{"compound": "the gas-phase reaction Ru(dmbd)(CO)2 + cyclo[NHSiH2NHSiH2] → RuH(cyclo[NSiH2NHSiH2])(dmbd)(CO)2", "system": "second reactant: a molecular model of a silazane ring of two Si; surface modeled: silicon nitride; dmbd: 2,3-dimethylbutadiene", "method": "r2SCAN-D4//ωB97X-D3(BJ)", "remark": "not checked against measurements; a structure keeps a stray imaginary mode; part of the path wasn't followed, so the barrier may be higher", "activation enthalpy at 298 K relative to the separated reactants on the singlet surface [kJ/mol]": 56.7}
{"compound": "the gas-phase reaction Ru(C2H5)Cp(CO) + Si(OOH)(OSiH3)3 → RuH(OOSi(OSiH3)3)(C2H5)Cp(CO)", "system": "second reactant: a molecular model of a hydroperoxide; surface modeled: silica", "method": "PW6B95-D3(BJ)//ωB97X-D3(BJ)", "remark": "not checked against measurements", "activation enthalpy at 298 K relative to the separated reactants on the singlet surface [kJ/mol]": 54.0}
{"compound": "the gas-phase reaction Hf(CH3)2Cp2 + cyclo[NHSiH2NHSiH2] → Hf(NHSiH2NHSiH2(cyclo[CHCHCHCHCH]))(CH3)2Cp", "system": "second reactant: a molecular model of a silazane ring of two Si; surface modeled: silicon nitride", "method": "r2SCAN-D4//ωB97X-D3(BJ)", "remark": "not checked against measurements; another of the model's groups binds in the highest saddle, which may lie too low; a structure keeps a stray imaginary mode; part of the path wasn't followed, so the barrier may be higher", "activation enthalpy at 298 K relative to the separated reactants on the singlet surface [kJ/mol]": 78.3}
{"compound": "the gas-phase reaction cyclo[CH2CH2CH2CHCH] → CpH + H2", "method": "PBE0-D3(BJ)", "remark": "the same calculation in ωB97M-V missed its lab check on main-group barriers", "Eyring activation enthalpy at 298 K (single step) [kJ/mol]": 229.4, "activation entropy of an individual reaction step at 298 K and 1 bar [J/(mol K)]": -12}
{"compound": "gas-phase reaction ZnH(nPr) → ZnH2 + propene", "method": "ωB97M(2)//PBE0-D3(BJ)", "remark": "not checked against measurements", "one-step enthalpy of the transition state relative to the reactants at 298 K [kJ/mol]": 176.4}
{"compound": "gas-phase reaction Hf(N(CH3)2)3Cp + Si(NH2)4 → Hf(NHSi(NH2)3)(N(CH3)2)3 + CpH", "system": "second reactant: a molecular model of an amino group; surface modeled: silicon nitride", "method": "PW6B95-D3(BJ)//ωB97X-D3(BJ)", "remark": "not checked against measurements; another of the model's groups binds in the highest saddle, which may lie too low", "activation enthalpy at 298 K relative to the separated reactants on the singlet surface [kJ/mol]": 68.0}
{"compound": "gas-phase reaction AlH(CH3)F → Al(CH2)F + H2", "method": "r2SCAN-D4//PBE0-D3(BJ)", "remark": "the same calculation in ωB97M-V missed its lab check on main-group barriers; the saddle lies below the separated products", "Eyring activation enthalpy at 298 K (single step) [kJ/mol]": 295.7}
{"compound": "gas-phase abstraction Ti(N(CH3)2)4 + H → Ti(CH3NCH2)(N(CH3)2)3 + H2", "method": "ωB97M-V//ωB97X-D3(BJ)", "remark": "this method missed its lab check on activation energies", "enthalpy of activation at 298 K (doublet pathway, from separated reactants) [kJ/mol]": 10.0}